Simulation summary

Formula & Symmetry & System & Functional & Remark & Result \\
\hline
CH3NCH2 adsorbed on Rh(111) & - & - & rev-vdW-DF2 & - & d$_{min}$(C–Rh), adsorbate C to surface Rh 2.07 Å; d$_{min}$(N–Rh), adsorbate N to surface Rh 2.06 Å; carbon–hydrogen bond length in the adsorbate 1.10 Å; max. C-N bond length (adsorbate) 1.47 Å \\
gas-phase reaction SiCl3(NEt2) → SiCl3(NHEt) + C2H4 & - & - & transition-state theory on ωB97M-V//PBE0-D3(BJ) & not checked against measurements & base-10 logarithm of the high-pressure limiting rate constant (in s⁻¹) at 200 °C -20.7; base-10 logarithm of the high-pressure limiting rate constant (in s⁻¹) at 300 °C -14.7; base-10 logarithm of the high-pressure limiting rate constant (in s⁻¹) at 400 °C -10.4 \\
1T-HfS$_2$ monolayer, free-standing, with adjacent upper-face and lower-face S vacancies at minimum separation and one Zn atom & - & - & RPBE on r2SCAN+rVV10 geometries & not checked against measurements & energy barrier for passing through the monolayer from the landing site 1.10 eV \\
MoO(C$_6$H$_6$)(ads) → MoO(ads) + C$_6$H$_6$(ads) on Mo(111) & - & - & RPBE//rev-vdW-DF2 & this method puts whole depositions too far uphill & Δ$_r$E for separately adsorbed species 0.22 eV \\
copper (Cu) & Fm$\bar{3}$m & substitutional nickel & RPBE + defect scattering theory & - & residual resistivity per atomic percent in the dilute limit 0.731 μΩ cm per at.% \\
intermediate in the aqueous cleavage of the Si-N bond of Si(OH)2-NH in the ring Si(OH)2NH(SiH2NH)2 (a cluster model of silicon nitride) by HF & - & 3 further explicit waters, etchant at 1 mol/L, associative path; at this point: adduct & ωB97M-V/SMD//B3LYP-D4 & - & Si(central)–N(leaving) Wiberg index 0.41; IAO atomic charge at the Si centre 1.86 e; IAO charge on the leaving N -0.94 e; Wiberg bond index (WBI) for the new Si-F bond 0.51 \\
underdense amorphous InGaZnO$_4$ of density 5.53 g/cm³ & - & Zn atom (bonded to 4 O; 3.25 Å from the defect) at an O vacancy holding two H (charge 0; as two H on metals; the missing O was bonded to 3 In and 1 Ga; nearest metals Ga at 1.9 Å, In at 2.3 Å, In at 2.4 Å, In at 2.8 Å and In at 3.6 Å) & HSE06 on r2SCAN geometries & such values missed their lab check; a learned potential made the glass; includes a lasting rearrangement of the glass & C_Q(⁶⁷Zn) 23.3 MHz \\
amorphous InGaZnO_x (In/Ga/Zn molar ratio 2/2/1) & - & Ga atom (bonded to 4 O; 3.01 Å from the defect) at interstitial H (charge -1; as a hydroxyl; nearest metals Zn at 2.5 Å, In at 2.6 Å, In at 2.6 Å, Zn at 2.9 Å and Ga at 3.0 Å) & HSE06 on r2SCAN geometries & such values missed their lab check; a learned potential made the glass; metals trap two of the electrons, and in HSE06 such forms are almost never as stable as charge +1; includes a lasting rearrangement of the glass & ⁷¹Ga quadrupolar coupling constant C_Q 13.8 MHz \\
polar o-HfO$_2$ with 12.5% of the cations replaced by Nd and 3.12% of the O sites left vacant as compensation & - & fully relaxed Hf$_{28}$Nd$_4$O$_{62}$ supercell, one special quasi-random structure & PBEsol & not checked against measurements; the polar phase is strongly distorted & one third of the trace of the optical dielectric tensor 5.04 \\
Σ9 (771)/(-5-57)[1-10] asymmetric tilt grain boundary in diamond-cubic Si & - & - & r2SCAN & a lower structure may exist; may depend on the cell's size & distance from the center of the largest interstitial hole to the nearest nucleus 2.80 Å \\
Sr-doped, O-deficient anatase TiO$_2$ (2 Sr_Ti + 2 V_O in 8 f.u.) & - & lowest-energy arrangement identified, zero stress, space group P$\bar{1}$, ideal anatase cell setting with a ≤ b & r2SCAN+rVV10 & not checked against measurements; the anatase cell is probably only metastable; the anatase cell is partly reconstructed & lattice parameter a 3.695 Å; b lattice parameter 3.913 Å; unit-cell dimension c 10.850 Å; V$_f$.u. 38.93 Å^3; maximum angular distortion of the unit cell from 90° 5.5 deg \\
gas-phase dissociation Ga(acac)3⁻ → Ga(acac)2⁻ (rearranged) + acac & - & acac: acetylacetonato & ωB97M-V//ωB97X-D3(BJ) & not checked against measurements & ΔE of dissociation at 0 K 2.40 eV \\
baddeleyite (zirconium(IV) oxide) & - & hydrogen at the oxygen position, O site with CN = 3, net defect charge +1 e & HSE06 & - & shortest H–Zr interatomic distance 2.11 Å; H–Zr stretching force constant for the nearest Zr atom 1.6 eV/Å²; hydrogen–zirconium separation for the 2nd to 3rd closest neighbouring zirconium atoms 2.19 Å; H–Zr stretching force constant for the 2nd to 3rd nearest Zr atoms 0.3 eV/Å²; shortest H–O interatomic distance 2.43 Å; H–O stretching force constant for the nearest O atom 2.0 eV/Å² \\
F_O defect in amorphous Ga$_2$O$_3$ & - & O site, d(Ga–O) = 1.83, 1.91, 1.92 Å in the defect-free cell & DD-PBE0 & a learned potential made the glass; not checked against measurements; one site in one model & energy of the oxygen vacancy filling reaction with half a molecule of F$_2$ (defect charge 0 unfilled and +1 filled, Fermi level at the conduction band minimum, negative if favoured) -2.93 eV; energy of the oxygen vacancy filling reaction with half a molecule of F$_2$ (defect charge +2 unfilled and +1 filled, Fermi level at the conduction band minimum, negative if favoured) -5.39 eV \\
amorphous oxide of In and Zn in the atomic ratio 1:1 & - & In atom (neighbours O at 2.08, 2.09, 2.11, 2.13 and 2.16 Å; nearest metal Zn at 3.12 Å; 2.65 Å from the defect) at interstitial H (charge +1; as a hydroxyl; nearest metals Zn at 2.4 Å, In at 2.5 Å, Zn at 2.6 Å, In at 2.7 Å and Zn at 2.7 Å) & HSE06 on r2SCAN geometries & such values missed their lab check, which had only other elements; a learned potential made the glass; includes a lasting rearrangement of the glass & nuclear quadrupole interaction constant C_Q(¹¹⁵In) 218 MHz; EFG tensor asymmetry 0.72 \\
CCH$_2$CHC on Ir(211) & - & - & rev-vdW-DF2 & - & d$_{min}$(C–Ir), adsorbate C to surface Ir 1.85 Å; maximum C-C bond length within the adsorbate 1.54 Å; max. C-H bond length (adsorbate) 1.11 Å \\